{"formula": "SiCl2F3I", "sg": "Cmce, orthorhombic", "xc": "HSE06+D3", "remark": "doubtful: it relaxed to a cell whose proportions differ from the given one's by over 8%", "CBM effective mass [m₀]": 1.50}
{"formula": "SrBiCuS2Se", "sg": "Cmcm, orthorhombic", "xc": "DFT-PBEsol", "CBM effective mass [m₀]": 0.31}
{"formula": "Ga2ScAlO6", "sg": "C2/m, monoclinic", "xc": "SCAN", "CBM effective mass [m₀]": 0.37}
{"formula": "CaGe4O9", "sg": "C2, monoclinic", "case": "-1% biaxial strain parallel to (010)", "xc": "DFT-PBEsol", "CBM effective mass [m₀]": 0.35}
{"formula": "C6H8S4", "sg": "P1, triclinic", "case": "under 4 GPa", "xc": "MVS", "CBM effective mass [m₀]": 2.73}
{"formula": "Fe2As2N3Br3", "sg": "P1, triclinic", "xc": "rVV10", "remark": "doubtful", "CBM effective mass [m₀]": 0.52}
{"formula": "HgTl2PbBr4", "sg": "C2/m, monoclinic", "case": "-1% biaxial strain parallel to (100)", "xc": "MVS", "CBM effective mass [m₀]": 0.34}
{"formula": "cadmium orthogermanate", "sg": "I4/mmm, tetragonal", "xc": "LAK", "CBM effective mass [m₀]": 0.20, "experimental value": "Cd2GeO4 (amorphous): electron mass = 0.33 m_e"}
{"formula": "La2LuScO6", "sg": "P-6m2, hexagonal", "xc": "DFT-PBEsol", "CBM effective mass [m₀]": 0.51}
{"formula": "LiCuS", "sg": "Cmcm, orthorhombic", "xc": "BLYP", "CBM effective mass [m₀]": 0.20}
{"formula": "Cu6SnMoS8", "sg": "F-43m", "xc": "DFT-r2SCAN", "CBM effective mass [m₀]": 0.22}
{"formula": "BaB2HfO6", "sg": "R-3, rhombohedral", "xc": "DFT-HSE06", "CBM effective mass [m₀]": 1.17}
{"formula": "C14H8N2Se3", "sg": "Pca21, orthorhombic", "case": "under 4 GPa", "xc": "rVV10", "CBM effective mass [m₀]": 2.17}
{"formula": "Na2In2S3Te", "sg": "C2, monoclinic", "xc": "DFT-HSE06", "CBM effective mass [m₀]": 0.27}
{"formula": "Pb2Hg2ZnTe5", "sg": "I-4m2", "case": "on the lattice of Cd2Hg2ZnTe5", "xc": "mTASK", "CBM effective mass [m₀]": 0.35}
{"formula": "In3Al2PSb4", "sg": "C2, monoclinic", "case": "+3% biaxial strain parallel to (001)", "xc": "SCAN", "remark": "doubtful: the gap is so narrow that the bands may be inverted", "CBM effective mass [m₀]": 0.03}
{"formula": "HfSnS4", "sg": "P-3m1, trigonal", "case": "same cell size and shape as HfTiS4", "xc": "r2SCAN+D3(BJ)", "CBM effective mass [m₀]": 0.56}
{"formula": "15R-zinc sulfide", "sg": "R3m, rhombohedral", "case": "uniaxially strained by -1.5% along [0001]", "xc": "DFT-PBEsol", "CBM effective mass [m₀]": 0.17, "experimental value": "unstrained ZnS (phase not stated): electron mass = 0.28 m_e (300 K)"}
{"formula": "KTlO", "sg": "C2/m, monoclinic", "xc": "vdW-DF", "CBM effective mass [m₀]": 0.41}
{"formula": "TiSi2O6", "sg": "C2", "case": "+2.4% uniaxial strain along [010]", "xc": "rSCAN", "remark": "doubtful", "CBM effective mass [m₀]": 5.71}
{"formula": "WMoSSe3", "sg": "Pm, monoclinic", "case": "uniaxially strained by +0.8% along [010]", "xc": "rev-vdW-DF2", "remark": "doubtful", "CBM effective mass [m₀]": 0.68}
{"formula": "NaLiZnTe2", "sg": "P3m1, trigonal", "xc": "DFT-HSE06", "CBM effective mass [m₀]": 0.14}
{"formula": "zinc-blende BeS", "sg": "F-43m", "case": "+1.5% biaxial strain in the (111) plane, other dimensions held", "xc": "DFT-r2SCAN", "CBM effective mass [m₀]": 0.37}
{"formula": "Au2ZnSiSe4", "sg": "Pmn21, orthorhombic", "case": "uniaxially strained by -2% along [001]", "xc": "DFT-PBEsol", "CBM effective mass [m₀]": 0.22}
{"formula": "P3Cl14Br", "sg": "I4/m", "case": "-3% uniaxial strain along [110]", "xc": "DFT-HSE06", "CBM effective mass [m₀]": 0.69}
{"formula": "C10H7Sb3", "sg": "P-1, triclinic", "xc": "r2SCAN+rVV10", "remark": "doubtful", "CBM effective mass [m₀]": 0.62}
{"formula": "Ga4Al3InAs6Sb2", "sg": "Cm, monoclinic", "case": "+2.4% [100] uniaxial strain, lateral dimensions fixed", "xc": "DFT-r2SCAN", "CBM effective mass [m₀]": 0.06}
{"formula": "PICl6", "sg": "P-421m, tetragonal", "xc": "r2SCAN+D3(BJ)", "CBM effective mass [m₀]": 2.07}
{"formula": "C2H6N10O2", "sg": "P-1, triclinic", "case": "-2% biaxial strain parallel to (001)", "xc": "rVV10", "remark": "doubtful", "CBM effective mass [m₀]": 3.95}
{"formula": "CsIBr6", "sg": "C2/m, monoclinic", "xc": "DFT-PBEsol", "remark": "doubtful", "CBM effective mass [m₀]": 0.23}
{"formula": "MgHg2Zn3Te6", "sg": "Pmm2, orthorhombic", "xc": "PBEsol+D3", "CBM effective mass [m₀]": 0.06}
{"formula": "ZrTiGe2O8", "sg": "I-4, tetragonal", "case": "+2.4% biaxial strain parallel to (001)", "xc": "DFT-PBEsol", "remark": "doubtful", "CBM effective mass [m₀]": 6.88}